[r²SCAN+rVV10] Ba6BiAs2P in P21/c: average volume of barium atoms by Bader partitioning = 34.2 Å³, average volume of bismuth atoms by Bader partitioning = 66.7 Å³, average volume of arsenic atoms by Bader partitioning = 55.1 Å³, average volume of phosphorus atoms by Bader partitioning = 46.4 Å³
[r²SCAN] InGeTaO6 in P-31c, no. 163: average volume of indium atoms by Bader partitioning = 11.8 Å³, average volume of germanium atoms by Bader partitioning = 6.0 Å³, average volume of tantalum atoms by Bader partitioning = 8.9 Å³, average volume of oxygen atoms by Bader partitioning = 12.6 Å³